DFT results

clean Si(001)-(2×1) surface, εxx = εyy = +3.0%, reaction Pb (adatom) + Si (top layer) → Pb (top layer) + Si (adatom) (an adatom's exchange into the top layer), 2.51 nm² simulation cell; HSE06-D3(BJ)//r²SCAN+rVV10 (remark: not checked against measurements); net energy change on reaction, ΔE 0.32 eV
CH3C* → CH2C* + H* on Ir(111); r²SCAN+rVV10//rev-vdW-DF2 (remark: not checked against measurements); ΔE_rxn (species adsorbed separately) 0.08 eV
reaction MoCp2* → Mo(Cp)* + (Cp)* on Mo(321); optB88-vdW//rev-vdW-DF2 (remark: this method puts whole depositions too far uphill); ΔE_rxn (species adsorbed separately) -0.51 eV
elementary step CH3C(CH2)NCCHN* → CH3C(CH)NCCHN* + H* at the Al/Co-terminated (110) surface of CoAl; optB88-vdW//rev-vdW-DF2 (remark: not checked against measurements); ΔE_rxn (species adsorbed separately) -0.32 eV
the reaction TiBr* → Ti* + Br* on N/Ti-terminated TiN(100); RPBE//rev-vdW-DF2 (remark: this method puts whole depositions too far uphill); ΔE_rxn (species adsorbed separately) 1.06 eV
clean copper (111) surface, reaction [C5H7O2]* + Hf(MeCp)2Me(OMe) → Me* + [C5H7O2]Hf(MeCp)2(OMe)* (Hf(MeCp)2Me(OMe) = methoxo(methyl)bis(methylcyclopentadienyl)hafnium) at a full inhibitor layer of acetylacetone (enol) (bound by Hacac → C5H7O2* + ½ H2; 2.7 per nm²), 1.48 nm² periodic slab model; optB88-vdW//r²SCAN+rVV10 (remark: not checked against measurements; a product has no bond to the surface, and might desorb); energy change of reaction from isolated reactants to adsorbed products -1.68 eV
reaction TaCp(CO)4* → TaCp(CO)3* + CO* on Si-terminated TaSi2(10-12); optB88-vdW//rev-vdW-DF2 (remark: this method puts whole depositions too far uphill; the surface itself rearranges); ΔE_rxn (species adsorbed separately) -1.63 eV
OH-terminated amorphous Al2O3 (7.2 OH nm⁻²), reaction O-H* + SiH3Me → O-SiH2Me* + H2 (SiH3Me = methylsilane), 1.11 nm² periodic slab model; ωB97M-V//r²SCAN+rVV10 (remark: not checked against measurements; one patch of a glass that a learned potential made; the slab has a lower form); ΔEr for non-interacting reactants going to non-interacting products, with the surface annealed -0.81 eV
amorphous MoO3 with 4.1 OH/nm² (model of the native oxide on Mo), reaction [C6H6N]* + MoCl5 → Cl* + [C6H6N]MoCl4 at a full inhibitor layer of aniline (bound by aniline + OH* → C6H6N* + H2O; 2.7 per nm²), 1.46 nm² periodic slab model; rev-vdW-DF2//r²SCAN+rVV10 (remark: not checked against measurements; one patch of a glass that a learned potential made); energy change of reaction from isolated reactants to adsorbed products 0.12 eV
cyclo[CH(SiCl3)CHCHCHCH](ads) → Cp(ads) + SiCl3(ads) on the Si-terminated (111) surface of C54-TiSi2; rev-vdW-DF2 (remark: not checked against measurements; the surface itself rearranges); ΔE_rxn (species adsorbed separately) -0.62 eV
pristine Ru(0001) surface, reaction SiH4 → SiH3* + H* (dissociative adsorption), 1.01 nm² simulation cell; r²SCAN+rVV10 (remark: not checked against measurements; other bonds change too); product energy referenced to the separated reactants -3.46 eV
elementary step Nb(CH3)3Cl2* + * → Nb(CH2)(CH3)2Cl2* + H* on NbSi2(10-12) with Si termination; RPBE//rev-vdW-DF2 (remark: this method puts whole depositions too far uphill; a bond is so stretched that an adsorbate may be little more than its pieces); ΔE_rxn (species adsorbed separately) -1.09 eV
loss of a C atom from COH* to the Rh(211) surface, leaving OH* + C*; optB88-vdW//rev-vdW-DF2 (remark: not checked against measurements); ΔE_rxn (species adsorbed separately) -0.49 eV
hydroxylated hexagonal La2O3(0001) slab with a surface OH concentration of 10.0 nm⁻², reaction O-H* + HfCl4 → O-HfCl3* + HCl, 1.20 nm² periodic slab model; r²SCAN+rVV10 (remark: not checked against measurements; other bonds change too; the slab has a lower form; the surface has many forms, and lower ones may exist); energy change of reaction from isolated reactants to adsorbed products -2.73 eV; reaction energy to the fully separated products, referenced to the separated reactants -2.14 eV; E_des of the gaseous product 0.58 eV
hydrogen-passivated (2×1) reconstruction of the silicon (001) surface, outside the reaction site, reaction Si2H5* → SiH* + SiH4(g) (elimination from an adsorbed fragment; the group's SiH3 leaves with one of its own H atoms) at the two atoms of one dimer (Si-Si2H5 and Si-H), 2.36 nm² simulation cell; ωB97M-V//r²SCAN+rVV10 with a CCSD(T) cluster correction (remark: not checked against measurements); overall reaction energy, products separated 2.09 eV; energy of reaction to the adsorbed products (desorption not included) 1.79 eV; desorption energy of the gas-phase product 0.30 eV
a-Si3N4 slab terminated by NH2 (4.3 nm⁻²) and NH (4.3 nm⁻²), reaction Ru(dmbd)(CO)3 → Ru(dmbd)(CO)2* + CO (Ru(dmbd)(CO)3 = tricarbonyl(2,3-dimethylbutadiene)ruthenium) at a full inhibitor layer of acetylacetone (enol) (bound by Hacac + NH2* → C5H7O2* + NH3; 3.4 per nm²), less one molecule per cell,, 1.16 nm² periodic slab model; r²SCAN+rVV10 (remark: not checked against measurements; a spectator ligand has slipped on or left its metal; its edge-sharing tetrahedra may be unusually reactive; one patch of a glass that a learned potential made; the slab has a lower form); reaction energy to the fully separated products, referenced to the separated reactants 2.25 eV